Computed values

GGA-PBEsol gives Lu3CuAg2O6 (space group C2/m, No. 12) a shear modulus (Hill average) of 34.61 GPa, a Young's modulus (Hill average) of 95.14 GPa, a highest zone-centre vibration of the computed cell of 638.4 cm⁻¹, an energy of mixing from LuCuO2 and LuAgO2 in the R-3m structure of 13.30 meV/atom, a Poisson's ratio (Hill average) of 0.374 and a longitudinal speed of sound in a polycrystal of 4.559 km/s.

PET-OMat-S (machine-learned potential) predicts that BeCdGe2As4 (space group I-42m, No. 121) has a shear modulus (Hill average) of 36.37 GPa, a Young's modulus (Hill average) of 90.55 GPa, an elastic constant C11 of 96.12 GPa, an elastic constant C12 of 43.21 GPa, an elastic constant C13 of 41.55 GPa and an elastic constant C33 of 88.21 GPa.

GGA-PBEsol gives LiCuIn2Te2Se2 (space group Fmm2, No. 42) a shear modulus (Hill average) of 16.49 GPa, a Young's modulus (Hill average) of 43.63 GPa, a highest zone-centre vibration of the computed cell of 356.4 cm⁻¹, an energy of mixing from LiCuIn2Te4 and LiCuIn2Se4 in the I-42m structure of 13.64 meV/atom, a Poisson's ratio (Hill average) of 0.323 and a longitudinal speed of sound in a polycrystal of 3.431 km/s.

GGA-PBEsol predicts that RbClF (space group I4/mmm, No. 139) has a shear modulus (Hill average) of 9.12 GPa, a Young's modulus (Hill average) of 24.00 GPa, an elastic constant C11 of 33.56 GPa, an elastic constant C12 of 15.70 GPa and an elastic constant C13 of 9.99 GPa.

rVV10 gives CaThI4Br2 (space group C2, No. 5) a shear modulus (Hill average) of 7.18 GPa, a Young's modulus (Hill average) of 18.78 GPa, a highest zone-centre vibration of the computed cell of 204.0 cm⁻¹, an energy of mixing from CaThI6 and CaThBr6 in the C2/m structure of 8.988 meV/atom and a Poisson's ratio (Hill average) of 0.309.

GGA-PBEsol predicts that Al7N2P4As (space group R3m, No. 160) has a shear modulus (Hill average) of 41.72 GPa, a Young's modulus (Hill average) of 109.3 GPa, an elastic constant C11 of 145.3 GPa, an elastic constant C12 of 70.26 GPa, an elastic constant C13 of 56.63 GPa and an elastic constant C33 of 213.8 GPa.

GGA-PBEsol predicts that cubic potassium cesium antimonide has a shear modulus (Hill average) of 9.23 GPa, a Young's modulus (Hill average) of 22.76 GPa, an elastic constant C11 of 22.37 GPa, an elastic constant C12 of 10.09 GPa and an elastic constant C44 of 12.14 GPa.

GGA-PBEsol gives CuIn3Sb2Te2 (space group P-4m2, No. 115) a shear modulus (Hill average) of 19.95 GPa, a Young's modulus (Hill average) of 52.30 GPa, an elastic constant C11 of 77.45 GPa, an elastic constant C12 of 23.74 GPa, an elastic constant C13 of 37.66 GPa and an elastic constant C33 of 62.14 GPa.

MACE-MPA-0 (machine-learned potential) gives Zr2Ti2CoIrSi4 (space group C222, No. 21) a shear modulus (Hill average) of 67.97 GPa, a Young's modulus (Hill average) of 178.8 GPa, a Poisson's ratio (Hill average) of 0.315, a longitudinal speed of sound in a polycrystal of 6.044 km/s, a transverse speed of sound in a polycrystal of 3.139 km/s and an elastic Debye temperature of 420.0 K.

MACE-MPA-0 (machine-learned potential) predicts that Mn5Fe3N2 (space group I4/mmm, No. 139) has a shear modulus (Hill average) of 88.76 GPa, a Young's modulus (Hill average) of 223.8 GPa, a highest zone-centre vibration of the computed cell of 604.3 cm⁻¹, an energy of mixing from Mn4N and Fe4N in the Pm-3m structure of 17.39 meV/atom, a Poisson's ratio (Hill average) of 0.260 and a longitudinal speed of sound in a polycrystal of 6.031 km/s.

MACE-MPA-0 (machine-learned potential) gives Hf4RhZn (space group P4/mmm) a shear modulus (Hill average) of 51.21 GPa, a Young's modulus (Hill average) of 137.1 GPa, an elastic constant C11 of 216.2 GPa, an elastic constant C12 of 96.99 GPa, an elastic constant C13 of 121.5 GPa and an elastic constant C33 of 162.2 GPa.

GGA-PBEsol predicts that KGaPo2 (space group I4/mcm) has a shear modulus (Hill average) of 11.17 GPa, a Young's modulus (Hill average) of 28.09 GPa, an elastic constant C11 of 30.87 GPa, an elastic constant C12 of 13.98 GPa, an elastic constant C13 of 9.11 GPa and an elastic constant C33 of 49.50 GPa.

PET-OMat-S (machine-learned potential) predicts that CdBeSSe (space group P3m1) has a shear modulus (Hill average) of 21.83 GPa, a Young's modulus (Hill average) of 58.26 GPa, an elastic constant C11 of 81.69 GPa, an elastic constant C12 of 41.34 GPa, an elastic constant C13 of 38.01 GPa and an elastic constant C33 of 143.8 GPa.

SevenNet-0 (machine-learned potential) predicts that ZnSc2SeS3 (space group Cm, No. 8) has a shear modulus (Hill average) of 12.20 GPa, a Young's modulus (Hill average) of 32.38 GPa, a Poisson's ratio (Hill average) of 0.328, a longitudinal speed of sound in a polycrystal of 4.026 km/s, a transverse speed of sound in a polycrystal of 2.039 km/s and an elastic Debye temperature of 227.6 K.

MACE-MPA-0 (machine-learned potential) predicts that TaCo5 (space group Cmmm) has a shear modulus (Hill average) of 101.9 GPa, a Young's modulus (Hill average) of 262.6 GPa, a Poisson's ratio (Hill average) of 0.289, a longitudinal speed of sound in a polycrystal of 5.543 km/s, a transverse speed of sound in a polycrystal of 3.020 km/s and an elastic Debye temperature of 440.7 K.

EAM (force field) predicts that Pt8Cu (space group I4/mmm) has a shear modulus (Hill average) of 72.41 GPa, a Young's modulus (Hill average) of 200.0 GPa, an elastic constant C11 of 386.7 GPa, an elastic constant C12 of 205.5 GPa, an elastic constant C13 of 246.4 GPa and an elastic constant C33 of 350.4 GPa.

GGA-PBEsol predicts that ordered In1.5Al0.5O3 (space group R-3, No. 148) has a shear modulus (Hill average) of 72.73 GPa, a Young's modulus (Hill average) of 191.1 GPa, an elastic constant C11 of 288.4 GPa, an elastic constant C12 of 116.6 GPa, an elastic constant C13 of 123.0 GPa and an elastic constant C33 of 239.4 GPa.

PET-MAD-S 1.6 (machine-learned potential) gives TeSeO6 (space group R32, No. 155) (superlattice with a 2 + 2 repeat) a shear modulus (Hill average) of 128.9 GPa, a Young's modulus (Hill average) of 291.8 GPa, a Poisson's ratio (Hill average) of 0.132, a longitudinal speed of sound in a polycrystal of 7.109 km/s, a transverse speed of sound in a polycrystal of 4.630 km/s and an elastic Debye temperature of 691.4 K.

GGA-PBEsol predicts that BaBi2O6 (space group P-31m, No. 162) has a shear modulus (Hill average) of 30.76 GPa, a Young's modulus (Hill average) of 81.18 GPa, an elastic constant C11 of 153.8 GPa, an elastic constant C12 of 83.88 GPa and an elastic constant C13 of 44.58 GPa.

GGA-PBEsol gives Ti6ZnTe2 (space group P-62m, No. 189) a shear modulus (Hill average) of 52.03 GPa, a Young's modulus (Hill average) of 136.9 GPa, an elastic constant C11 of 204.9 GPa, an elastic constant C12 of 107.4 GPa, an elastic constant C13 of 83.00 GPa and an elastic constant C33 of 169.6 GPa.

GGA-PBEsol gives Sr2CdBi2 (space group Cmc21, No. 36) a shear modulus (Hill average) of 16.37 GPa, a Young's modulus (Hill average) of 41.36 GPa, a Poisson's ratio (Hill average) of 0.263, a longitudinal speed of sound in a polycrystal of 2.724 km/s, a transverse speed of sound in a polycrystal of 1.544 km/s and an elastic Debye temperature of 157.6 K.

MACE-MPA-0 (machine-learned potential) gives ordered ReSTe0.75Se0.25 (space group R3m, No. 160) a shear modulus (Hill average) of 43.54 GPa, a Young's modulus (Hill average) of 112.0 GPa, a highest zone-centre vibration of the computed cell of 420.4 cm⁻¹, an energy of mixing from ReSTe and ReSSe in the F-43m structure of 4.755 meV/atom, a Poisson's ratio (Hill average) of 0.286 and a longitudinal speed of sound in a polycrystal of 4.099 km/s.

MACE-MPA-0 (machine-learned potential) gives AuGaS2 (space group P42/m, No. 84) a shear modulus (Hill average) of 6.69 GPa, a Young's modulus (Hill average) of 15.88 GPa, an elastic constant C11 of 18.42 GPa, an elastic constant C12 of -3.44 GPa, an elastic constant C13 of 3.22 GPa and an elastic constant C33 of 45.35 GPa.

PET-OMAD-S (machine-learned potential) predicts that Zr2AuC (space group P63/mmc, No. 194) has a shear modulus (Hill average) of 48.79 GPa, a Young's modulus (Hill average) of 130.8 GPa, an elastic constant C11 of 205.4 GPa, an elastic constant C12 of 87.28 GPa, an elastic constant C13 of 106.7 GPa and an elastic constant C33 of 220.1 GPa.

MACE-MPA-0 (machine-learned potential) gives ordered YIn1.5Al1.5 (space group Pmmm, No. 47) a shear modulus (Hill average) of 38.05 GPa, a Young's modulus (Hill average) of 94.06 GPa, a Poisson's ratio (Hill average) of 0.236, a longitudinal speed of sound in a polycrystal of 4.426 km/s, a transverse speed of sound in a polycrystal of 2.602 km/s and an elastic Debye temperature of 305.2 K.

GGA-PBEsol gives ordered In0.5Al0.5Sb0.25As0.75 (space group P-4m2, No. 115) a shear modulus (Hill average) of 29.07 GPa, a Young's modulus (Hill average) of 74.99 GPa, an elastic constant C11 of 107.1 GPa, an elastic constant C12 of 27.65 GPa and an elastic constant C13 of 46.11 GPa.

PET-OMat-S (machine-learned potential) gives Ru5Pb3 (space group Cmmm, No. 65) a shear modulus (Hill average) of 36.81 GPa, a Young's modulus (Hill average) of 102.2 GPa, a Poisson's ratio (Hill average) of 0.388, a longitudinal speed of sound in a polycrystal of 3.871 km/s, a transverse speed of sound in a polycrystal of 1.658 km/s and an elastic Debye temperature of 215.0 K.

GGA-PBEsol predicts that MgTa2O6 (space group Amm2) has a shear modulus (Hill average) of 17.18 GPa, a Young's modulus (Hill average) of 47.00 GPa, a Poisson's ratio (Hill average) of 0.368, a longitudinal speed of sound in a polycrystal of 3.975 km/s and a transverse speed of sound in a polycrystal of 1.818 km/s.

PET-OMat-S (machine-learned potential) gives TlCu2Bi (space group Pmmn) a shear modulus (Hill average) of 16.15 GPa, a Young's modulus (Hill average) of 44.31 GPa, a Poisson's ratio (Hill average) of 0.372, a longitudinal speed of sound in a polycrystal of 2.746 km/s, a transverse speed of sound in a polycrystal of 1.239 km/s and an elastic Debye temperature of 150.0 K.

MACE-MPA-0 (machine-learned potential) gives Ge7STe6 (space group R-3m, No. 166) a shear modulus (Hill average) of 31.41 GPa, a Young's modulus (Hill average) of 78.12 GPa, an elastic constant C11 of 90.45 GPa, an elastic constant C12 of 25.29 GPa, an elastic constant C13 of 38.45 GPa and an elastic constant C33 of 72.10 GPa.

SevenNet-l3i5 (machine-learned potential) predicts that BaHN (space group I4mm, No. 107) has a shear modulus (Hill average) of 20.26 GPa, a Young's modulus (Hill average) of 50.98 GPa, an elastic constant C11 of 63.83 GPa, an elastic constant C12 of 15.74 GPa, an elastic constant C13 of 17.60 GPa and an elastic constant C33 of 91.08 GPa.

PET-MAD-S 1.6 (machine-learned potential) gives Sr2TlTaO6 (space group Fm-3m, No. 225) a shear modulus (Hill average) of 36.15 GPa, a Young's modulus (Hill average) of 100.3 GPa, an elastic constant C11 of 262.0 GPa, an elastic constant C12 of 91.23 GPa, an elastic constant C44 of 18.56 GPa and a Poisson's ratio (Hill average) of 0.387.